Computed values

According to PBEsol on r2SCAN geometries, interstitial H (0.9 Å outside the electrode's outer plane that the polarization points away from; nearest its centre are H at 0.0 Å, W at 1.9 Å and W at 1.9 Å) in a stack of W(001)/orthorhombic Hf0.5Zr0.5O2/W(001) stack with 6.0 extra O atoms per nm² (remark: atoms' shifts narrowly missed their lab check; one small model of the interface; the stack has a lower, rebuilt form) has a defect-induced initial-state W 4f binding-energy shift averaged over 2 atoms 1.9 Å from the defect center of 0.12 eV, a change in initial-state Hf 4f binding energy caused by the defect at one atom 2.3 Å from its centre of 0.03 eV, a defect-induced O 1s BE shift without final-state effects (mean of 2 atoms 2.4 Å from the defect center, lower signed value of the 2 site types there) of -0.10 eV, a mean initial-state O 1s core-level shift (CLS) in binding energy due to the defect for 2 atoms at 2.4 Å from its centre (higher in value of 2 inequivalent sets there) of 0.01 eV, a defect-induced initial-state W 4f binding-energy shift averaged over 2 atoms 2.9 Å from the defect center of 0.07 eV and a change in initial-state O 1s binding energy caused by the defect at one atom 3.1 Å from its centre of -0.03 eV.